When trigonal GaIn2Ti9N3 in P-3m1 is calculated with SevenNet-0 (machine-learned potential), the bulk modulus is 152 GPa. When tetragonal Au4RuSc5(110) surface in P4/mmm (9.3-Å-thick slab) is calculated with DFT-r2SCAN, the mean distance to the nearest neighbour is 2.782 Å, the distance between the film's outermost nuclei is 7.400 Å and the shortest distance between two atoms is 2.606 Å. We ran DFT-r2SCAN on trigonal CoSrSeO6(11-20) surface in P312 (9.7-Å-thick slab) and found that its ionization potential is 6.76 eV. We ran DFT-r2SCAN on Al_Ge (site 6 of 6) in monoclinic Ge11C in C2 (substituted fraction x = 1/22) and found that its theoretical widest gap near the Fermi level is 0.322 eV and its theoretical gap between filled and empty levels is 0.000 eV. We ran DFT-PBEsol on the (101) surface of Zr3Pd2Al in P4/mmm (11.7 Å film) and found that its surface energy is 2.01 J/m². When trigonal Bi2CuY6 in P31m is calculated with DFT-PBEsol (remark: doubtful: two programs disagree under PBEsol), the density of states within about 0.4 eV of the Fermi level is 1.209 states/eV per atom. We ran DFT-r2SCAN on In4BiSb3O8 in R-3m (remark: doubtful: the cell and its end members may not have kept one structure) and found that its energy of mixing from InBiO2 and InSbO2 in the R-3m structure is -2.628 meV/atom. We ran PBEsol+U on the (001) surface of TiGeO4 in P21/c (7.4 Å film) and found that its theoretical smallest direct gap is 2.386 eV. When monoclinic Sb4SSe3Te2 in Cm is calculated with HSE06+D3(BJ), the theoretical widest gap near the Fermi level is 0.646 eV and the theoretical gap between filled and empty levels is 0.646 eV. We ran DFT-HSE06 on Y_Mg in α-Mg2C3 (substituted fraction x = 1/16) (remark: doubtful: it includes the strain energy of another functional's geometry) and found that its substitution energy is 0.11 eV. We ran r²SCAN+D3(BJ) on N_O (site 1 of 4) in trigonal V5K3O14 in P31m (substituted fraction x = 1/28) and found that its net spin moment of the cell is 1 μB and its largest spin moment on one atom is 0.654 μB. We ran DFT-r2SCAN on cubic AuSrP(001) surface in P213 (6.5-Å-thick slab) and found that its ionization potential is 3.57 eV. When orthorhombic CuNi3Co6(110) surface in Amm2 (7.6-Å-thick slab) is calculated with HSEsol, the theoretical band gap is 0.00 eV. When orthorhombic Al3Ga2As4Sb in Imm2 is calculated with DFT-HSE06, the theoretical widest gap near the Fermi level is 1.516 eV and the theoretical gap between filled and empty levels is 1.516 eV. When tetragonal IrYSi3(100) surface in I4mm (4.2-Å-thick slab) is calculated with DFT-PBEsol, the density of states within about 0.2 eV of the Fermi level is 0.608 states/eV per atom. When tetragonal Ir4Mn in I4/m is calculated with HISS (remark: not the ground state), the net moment is 0.77 μB per atom. We ran DFT-r2SCAN on Si_Al in monoclinic H6AlO4I in C2/c (substituted fraction x = 1/4) and found that its substitution energy is 5.08 eV. When monoclinic ZnMg5Be2S8 in C2 is calculated with DFT-HSE06, the volume is 19.9 Å³ per atom. When tetragonal Ba2GeO4(001) surface in I4/mmm (12.9-Å-thick slab) is calculated with HSEsol, the ionization potential is 3.90 eV. We ran DFT-r2SCAN on neutral Te_Sc (next to 1 As, 2 Ge and 3 Te) in triclinic Sc6GeAs2Te3 in P-1 (36 atoms per supercell) and found that its density of states within about 0.4 eV of the Fermi level is 0.370 states/eV per atom. We ran DFT-r2SCAN on tetragonal PtPd11Hf20 in I4/mmm and found that its density of states within about 0.4 eV of the Fermi level is 0.712 states/eV per atom. When Ba3Sr2SnS6 in C2 is calculated with DFT-PBEsol, the energy of mixing from Ba5SnS6 and Sr5SnS6 in the C2/m structure is 7.729 meV/atom. When As_Cu in chalcopyrite GaCuTe2 (substituted fraction x = 1/8) is calculated with PET-MAD-S 1.6 (machine-learned potential), the substitution energy is 2.27 eV. We ran DFT-HSE06 on neutral V_Ga (4-fold site) in rhombohedral Ga5Ba6O in R-3c (24 atoms per supercell) (remark: doubtful: the average over energy may be far from the value at the Fermi level itself, and can even change the other way) and found that its density of states within about 0.4 eV of the Fermi level is 0.478 states/eV per atom.